r2SCAN+rVV10//rev-vdW-DF2 predicts that CCHCH(C)O(ads) → CCHCHO(ads) + C(ads) on Ru(0001) (remark: the same calculation in rev-vdW-DF2 missed its lab check) has an activation energy (Ea) relative to the adsorbed reactant state of 0.72 eV.